Computed values

Compound	System	Theory	Remark	Result
the aqueous cleavage of the Zn-O bond of Zn(OH)(H2O)2-OGa(OH)2(H2O) (a cluster model of an oxide of In, Ga, Zn or Sn, such as IGZO or ITO) by HF2⁻	3 further explicit waters, etchant at 1 mol/L, a path on which the metal first binds the new group	ωB97M-V/SMD//B3LYP-D4	this method missed its lab check; another path, with a much lower barrier, may be taken instead; rough, as its top isn't a saddle; the metal has fewer neighbors than in many solids, so may react far more easily than its film; the metal may hold too few waters; ωB97M-V's barriers on metals are below measured ones; forms with a further bridge, which can be much lower, were left out	gas-phase electronic part of the Gibbs energy barrier at 25 °C 4.4 kJ/mol; continuum solvation part of the Gibbs energy barrier at 25 °C 3.1 kJ/mol; zero-point part of the Gibbs energy barrier at 25 °C 10.1 kJ/mol; thermal enthalpy part of the Gibbs energy barrier at 25 °C -6.2 kJ/mol; entropic (-TΔS) part of the Gibbs energy barrier at 25 °C 13.0 kJ/mol
wet-etch step in which aqueous HF2⁻ breaks the Si-N bond of the SiCN cluster model SiF3-N(CH3)SiH3	3 additional explicit water molecules, 1 M etchant, associative mechanism	ωB97M-V/SMD//B3LYP-D4	this method missed its lab check; ωB97M-V's Si-N barriers are far below those from measured etch rates	gas-phase electronic part of the Gibbs energy barrier at 25 °C -75.3 kJ/mol; continuum solvation part of the Gibbs energy barrier at 25 °C 45.8 kJ/mol; zero-point part of the Gibbs energy barrier at 25 °C 6.4 kJ/mol; thermal enthalpy part of the Gibbs energy barrier at 25 °C 2.0 kJ/mol; entropic (-TΔS) part of the Gibbs energy barrier at 25 °C 49.2 kJ/mol
HF-induced splitting of In(OH)2(H2O)-PH2 (InP model cluster) at its In–P bond under aqueous conditions	with 4 extra explicit water molecules and 1 M etchant, route where the new group first attaches to the metal	ωB97M-V/SMD//B3LYP-D4	this method missed its lab check; the metal has fewer neighbors than in many solids, so may react far more easily than its film; the metal may hold too few waters; ωB97M-V's barriers on metals are below measured ones	gas-phase electronic part of the Gibbs energy barrier at 25 °C 131.8 kJ/mol; continuum solvation part of the Gibbs energy barrier at 25 °C -36.9 kJ/mol; zero-point part of the Gibbs energy barrier at 25 °C -14.0 kJ/mol; thermal enthalpy part of the Gibbs energy barrier at 25 °C -2.1 kJ/mol; entropic (-TΔS) part of the Gibbs energy barrier at 25 °C 4.4 kJ/mol
aqueous oxidation of the Si-H bond of Si(SiH3)F2-H (a cluster model of silicon) by H2O2 with HCl	3 extra explicit H2O, preassociated etchant at 1 mol/L, multistep oxidation	ωB97M-V/SMD//B3LYP-D4	this method missed its lab check	gas-phase electronic part of the Gibbs energy barrier at 25 °C 95.0 kJ/mol; continuum solvation part of the Gibbs energy barrier at 25 °C -43.1 kJ/mol; zero-point part of the Gibbs energy barrier at 25 °C -0.2 kJ/mol; thermal enthalpy part of the Gibbs energy barrier at 25 °C 0.5 kJ/mol; entropic (-TΔS) part of the Gibbs energy barrier at 25 °C 50.2 kJ/mol
the aqueous oxidation of the In-Sb bond of In(OH)2(H2O)-SbH2 (a cluster model of InSb) by Br2	3 further explicit waters, etchant at 1 mol/L, multistep oxidation	ωB97M-V/SMD//B3LYP-D4	this method missed its lab check; the metal has fewer neighbors than in many solids, so may react far more easily than its film; the metal may hold too few waters; ωB97M-V's barriers on metals are below measured ones	gas-phase electronic part of the Gibbs energy barrier at 25 °C 21.5 kJ/mol; continuum solvation part of the Gibbs energy barrier at 25 °C -1.0 kJ/mol; zero-point part of the Gibbs energy barrier at 25 °C 4.0 kJ/mol; thermal enthalpy part of the Gibbs energy barrier at 25 °C -4.3 kJ/mol; entropic (-TΔS) part of the Gibbs energy barrier at 25 °C 8.3 kJ/mol
the aqueous cleavage of the Si-O bond of Si(OSiH3)2(O⁻)-OSiH3 (a cluster model of SiO2 in an alkali) by HF	3 further explicit waters, etchant at 1 mol/L, associative path	ωB97M-V/SMD//B3LYP-D4	this method missed its lab check	gas-phase electronic part of the Gibbs energy barrier at 25 °C 9.4 kJ/mol; continuum solvation part of the Gibbs energy barrier at 25 °C 36.2 kJ/mol; zero-point part of the Gibbs energy barrier at 25 °C -0.3 kJ/mol; thermal enthalpy part of the Gibbs energy barrier at 25 °C -3.7 kJ/mol; entropic (-TΔS) part of the Gibbs energy barrier at 25 °C 8.5 kJ/mol
Si(CH3)3-NHSiH3 + OH⁻ + N(CH3)4⁺ reaction (aqueous, Si-N cleavage, SiCN cluster model)	associative reaction path, 1 M etchant as a preformed complex, 3 added explicit waters	ωB97M-V/SMD//B3LYP-D4	this method missed its lab check; ωB97M-V's Si-N barriers are far below those from measured etch rates	gas-phase electronic part of the Gibbs energy barrier at 25 °C -28.0 kJ/mol; continuum solvation part of the Gibbs energy barrier at 25 °C 54.0 kJ/mol; zero-point part of the Gibbs energy barrier at 25 °C 4.7 kJ/mol; thermal enthalpy part of the Gibbs energy barrier at 25 °C -2.3 kJ/mol; entropic (-TΔS) part of the Gibbs energy barrier at 25 °C 60.3 kJ/mol
H2O2-induced oxidation in water of the Cd–Se linkage in a Cd(OH)(H2O)2–SeH cluster representing CdSe	microsolvated by 3 additional H2O, c(etchant) = 1 mol/L, oxidation in multiple steps	ωB97M-V/SMD//B3LYP-D4	this method missed its lab check; probably too high, as this functional overestimates saddles with a long O-O bond; the metal has fewer neighbors than in many solids, so may react far more easily than its film; the metal may hold too few waters; ωB97M-V's barriers on metals are below measured ones	gas-phase electronic part of the Gibbs energy barrier at 25 °C 165.9 kJ/mol; continuum solvation part of the Gibbs energy barrier at 25 °C -41.5 kJ/mol; zero-point part of the Gibbs energy barrier at 25 °C -9.2 kJ/mol; thermal enthalpy part of the Gibbs energy barrier at 25 °C 1.1 kJ/mol; entropic (-TΔS) part of the Gibbs energy barrier at 25 °C -0.9 kJ/mol
Si-N cleavage reaction in silicon nitride wet etching by aqueous OH⁻ (model cluster SiF3-NHSiH3)	6 additional explicit water molecules, 1 M etchant, associative mechanism	ωB97M-V/SMD//B3LYP-D4	this method missed its lab check; ωB97M-V's Si-N barriers are far below those from measured etch rates	gas-phase electronic part of the Gibbs energy barrier at 25 °C 115.1 kJ/mol; continuum solvation part of the Gibbs energy barrier at 25 °C -35.2 kJ/mol; zero-point part of the Gibbs energy barrier at 25 °C -16.6 kJ/mol; thermal enthalpy part of the Gibbs energy barrier at 25 °C -1.2 kJ/mol; entropic (-TΔS) part of the Gibbs energy barrier at 25 °C 1.2 kJ/mol
cleavage of the Si-O bond in the hydrogen silsesquioxane model cluster SiH(OSiH3)2-OSiH3 by aqueous HF2⁻	3 additional explicit water molecules, 1 M etchant, associative mechanism	ωB97M-V/SMD//B3LYP-D4	this method missed its lab check	gas-phase electronic part of the Gibbs energy barrier at 25 °C -49.5 kJ/mol; continuum solvation part of the Gibbs energy barrier at 25 °C 33.4 kJ/mol; zero-point part of the Gibbs energy barrier at 25 °C 6.3 kJ/mol; thermal enthalpy part of the Gibbs energy barrier at 25 °C -3.2 kJ/mol; entropic (-TΔS) part of the Gibbs energy barrier at 25 °C 64.5 kJ/mol
oxidation of the Si-Si bond in the silicon cluster model Si(OH)3-SiH2F by H2O2 in aqueous solution	microsolvated by 3 additional H2O, c(etchant) = 1 mol/L, oxidation in multiple steps	ωB97M-V/SMD//B3LYP-D4	this method missed its lab check	gas-phase electronic part of the Gibbs energy barrier at 25 °C 0.4 kJ/mol; continuum solvation part of the Gibbs energy barrier at 25 °C 13.8 kJ/mol; zero-point part of the Gibbs energy barrier at 25 °C -0.1 kJ/mol; thermal enthalpy part of the Gibbs energy barrier at 25 °C -0.1 kJ/mol; entropic (-TΔS) part of the Gibbs energy barrier at 25 °C 51.7 kJ/mol
HF-induced splitting of Hf(OH)3-OHf(OH)3 (HfO2 model cluster) at its Hf–O bond under aqueous conditions	no further explicit waters, etchant at 1 mol/L, a path on which the metal first binds the new group	ωB97M-V/SMD//B3LYP-D4	this method missed its lab check; the metal has fewer neighbors than in many solids, so may react far more easily than its film; the metal may hold too few waters; ωB97M-V's barriers on metals are below measured ones; forms with a further bridge, which can be much lower, were left out	gas-phase electronic part of the Gibbs energy barrier at 25 °C 50.0 kJ/mol; continuum solvation part of the Gibbs energy barrier at 25 °C 25.6 kJ/mol; zero-point part of the Gibbs energy barrier at 25 °C -11.1 kJ/mol; thermal enthalpy part of the Gibbs energy barrier at 25 °C -2.9 kJ/mol; entropic (-TΔS) part of the Gibbs energy barrier at 25 °C 6.7 kJ/mol
aqueous oxidation of the Si-As bond of SiH2(OH)-AsH2 (a cluster model of arsenic-doped silicon) by H2O2 with HF	3 extra explicit H2O, preassociated etchant at 1 mol/L, multistep oxidation	ωB97M-V/SMD//B3LYP-D4	this method missed its lab check	gas-phase electronic part of the Gibbs energy barrier at 25 °C 44.2 kJ/mol; continuum solvation part of the Gibbs energy barrier at 25 °C 2.5 kJ/mol; zero-point part of the Gibbs energy barrier at 25 °C -6.1 kJ/mol; thermal enthalpy part of the Gibbs energy barrier at 25 °C 1.4 kJ/mol; entropic (-TΔS) part of the Gibbs energy barrier at 25 °C 44.0 kJ/mol
the aqueous cleavage of the Si-Si bond of SiH(OSiH3)2-SiH3 (a cluster model of silicon's native oxide) by water (helped by H3PO4)	3 further explicit waters, etchant at 1 mol/L, associative path	ωB97M-V/SMD//B3LYP-D4	this method missed its lab check	gas-phase electronic part of the Gibbs energy barrier at 25 °C 89.5 kJ/mol; continuum solvation part of the Gibbs energy barrier at 25 °C -46.0 kJ/mol; zero-point part of the Gibbs energy barrier at 25 °C 3.6 kJ/mol; thermal enthalpy part of the Gibbs energy barrier at 25 °C -1.6 kJ/mol; entropic (-TΔS) part of the Gibbs energy barrier at 25 °C 61.3 kJ/mol
the aqueous oxidation of the Si-As bond of SiH2(OH)-AsH2 (a cluster model of arsenic-doped silicon) by peracetic acid with HF	3 further explicit waters, etchant at 1 mol/L, its parts already together, multistep oxidation	ωB97M-V/SMD//B3LYP-D4	this method missed its lab check	gas-phase electronic part of the Gibbs energy barrier at 25 °C 12.6 kJ/mol; continuum solvation part of the Gibbs energy barrier at 25 °C 17.4 kJ/mol; zero-point part of the Gibbs energy barrier at 25 °C 2.6 kJ/mol; thermal enthalpy part of the Gibbs energy barrier at 25 °C -2.9 kJ/mol; entropic (-TΔS) part of the Gibbs energy barrier at 25 °C 58.1 kJ/mol
rupture of the silicon–oxygen bond of the low-k organosilicate model compound Si(CH3)F2-OSiH3 by HF in an aqueous medium	3 additional explicit water molecules, 1 M etchant, associative mechanism	ωB97M-V/SMD//B3LYP-D4	this method missed its lab check	gas-phase electronic part of the Gibbs energy barrier at 25 °C 28.9 kJ/mol; continuum solvation part of the Gibbs energy barrier at 25 °C -33.0 kJ/mol; zero-point part of the Gibbs energy barrier at 25 °C 2.3 kJ/mol; thermal enthalpy part of the Gibbs energy barrier at 25 °C -1.3 kJ/mol; entropic (-TΔS) part of the Gibbs energy barrier at 25 °C 55.2 kJ/mol
the aqueous cleavage of the Si-N bond of Si(OH)3-NHSi(CH3)3 (a cluster model of SiCN) by HF with H3O⁺	3 further explicit waters, etchant at 1 mol/L, its parts already together, associative path	ωB97M-V/SMD//B3LYP-D4	this method missed its lab check; ωB97M-V's Si-N barriers are far below those from measured etch rates	gas-phase electronic part of the Gibbs energy barrier at 25 °C 68.5 kJ/mol; continuum solvation part of the Gibbs energy barrier at 25 °C -32.8 kJ/mol; zero-point part of the Gibbs energy barrier at 25 °C -5.8 kJ/mol; thermal enthalpy part of the Gibbs energy barrier at 25 °C -0.2 kJ/mol; entropic (-TΔS) part of the Gibbs energy barrier at 25 °C 0.9 kJ/mol
HF-induced splitting of Si(OH)F2-OSiH3 (SiO2 model cluster) at its Si–O bond under aqueous conditions	2 additional explicit water molecules, 1 M etchant, associative mechanism	ωB97M-V/SMD//B3LYP-D4	this method missed its lab check	gas-phase electronic part of the Gibbs energy barrier at 25 °C -19.2 kJ/mol; continuum solvation part of the Gibbs energy barrier at 25 °C -2.7 kJ/mol; zero-point part of the Gibbs energy barrier at 25 °C 6.0 kJ/mol; thermal enthalpy part of the Gibbs energy barrier at 25 °C -2.4 kJ/mol; entropic (-TΔS) part of the Gibbs energy barrier at 25 °C 53.6 kJ/mol
OH⁻-induced cleavage of the Si-C bond of Si(OH)3-CH2F in water (cluster model of an as-deposited or plasma-treated low-k film)	3 additional explicit water molecules, 1 M etchant, associative mechanism	ωB97M-V/SMD//B3LYP-D4	this method missed its lab check	gas-phase electronic part of the Gibbs energy barrier at 25 °C 56.3 kJ/mol; continuum solvation part of the Gibbs energy barrier at 25 °C 38.9 kJ/mol; zero-point part of the Gibbs energy barrier at 25 °C -0.8 kJ/mol; thermal enthalpy part of the Gibbs energy barrier at 25 °C -2.7 kJ/mol; entropic (-TΔS) part of the Gibbs energy barrier at 25 °C 7.8 kJ/mol
aqueous oxidation of the Si-As bond of SiH2(OH)-AsH2 (a cluster model of arsenic-doped silicon) by ClO⁻	single-step oxidation in 1 M etchant, 3 extra water molecules treated explicitly	ωB97M-V/SMD//B3LYP-D4	this method missed its lab check; only the oxidant's O transfer was searched, and its Cl transfer may be much faster	gas-phase electronic part of the Gibbs energy barrier at 25 °C -90.7 kJ/mol; continuum solvation part of the Gibbs energy barrier at 25 °C 56.7 kJ/mol; zero-point part of the Gibbs energy barrier at 25 °C 12.9 kJ/mol; thermal enthalpy part of the Gibbs energy barrier at 25 °C -3.3 kJ/mol; entropic (-TΔS) part of the Gibbs energy barrier at 25 °C 59.9 kJ/mol
aqueous cleavage of the Si-O bond of the silicon oxynitride cluster model Si(NH2)(OH)2-OSiH3 by OH⁻ with N(CH3)4⁺	associative reaction path, 1 M etchant as a preformed complex, 3 added explicit waters	ωB97M-V/SMD//B3LYP-D4	this method missed its lab check	gas-phase electronic part of the Gibbs energy barrier at 25 °C 39.2 kJ/mol; continuum solvation part of the Gibbs energy barrier at 25 °C 15.6 kJ/mol; zero-point part of the Gibbs energy barrier at 25 °C -5.4 kJ/mol; thermal enthalpy part of the Gibbs energy barrier at 25 °C -1.2 kJ/mol; entropic (-TΔS) part of the Gibbs energy barrier at 25 °C 2.4 kJ/mol
wet-etch step in which aqueous HF2⁻ breaks the Si-O bond of the SiO2 cluster model Si(OSiH3)(OH)2-OSiH3	2 additional explicit water molecules, 1 M etchant, associative mechanism	ωB97M-V/SMD//B3LYP-D4	this method missed its lab check	gas-phase electronic part of the Gibbs energy barrier at 25 °C -97.2 kJ/mol; continuum solvation part of the Gibbs energy barrier at 25 °C 74.7 kJ/mol; zero-point part of the Gibbs energy barrier at 25 °C 12.7 kJ/mol; thermal enthalpy part of the Gibbs energy barrier at 25 °C -0.3 kJ/mol; entropic (-TΔS) part of the Gibbs energy barrier at 25 °C 53.4 kJ/mol
GeH(OH)2-GeH3 + HF + H3O⁺ in water, Ge-Ge bond cleavage (cluster model of germanium)	associative reaction path, 1 M etchant as a preformed complex, 3 added explicit waters	ωB97M-V/SMD//B3LYP-D4	this method missed its lab check; ωB97M-V's barriers for Ge and SiGe are far above those from measured etch rates	gas-phase electronic part of the Gibbs energy barrier at 25 °C 311.8 kJ/mol; continuum solvation part of the Gibbs energy barrier at 25 °C -153.6 kJ/mol; zero-point part of the Gibbs energy barrier at 25 °C -1.8 kJ/mol; thermal enthalpy part of the Gibbs energy barrier at 25 °C -4.7 kJ/mol; entropic (-TΔS) part of the Gibbs energy barrier at 25 °C 6.9 kJ/mol
H3O⁺-assisted Si–O bond scission by HF in the aluminum silicate cluster Si(OH)3-OAl(OH)2(H2O) in water	associative reaction path, 1 M etchant as a preformed complex, 3 added explicit waters	ωB97M-V/SMD//B3LYP-D4	this method missed its lab check; the metal has fewer neighbors than in many solids, so may react far more easily than its film; the metal may hold too few waters; forms with a further bridge, which can be much lower, were left out	gas-phase electronic part of the Gibbs energy barrier at 25 °C 31.8 kJ/mol; zero-point part of the Gibbs energy barrier at 25 °C -7.0 kJ/mol; thermal enthalpy part of the Gibbs energy barrier at 25 °C -7.1 kJ/mol; entropic (-TΔS) part of the Gibbs energy barrier at 25 °C 16.4 kJ/mol